First-principles data

Task: estimate the DD-PBE0 on HSE06 geometries result for Ge on N's site in wurtzite GaN in P63mc (charge +2, spin 3/2, about C3v symmetry, nucleus: Ga with 4 N at 1.95 to 1.96 Å, 3.31 Å from the atom with the most spin).
Answer: nuclear quadrupole coupling constant (NQCC) of gallium-69 -4.10 MHz and integrated spin magnetization in the atom's Voronoi volume 0.002 electrons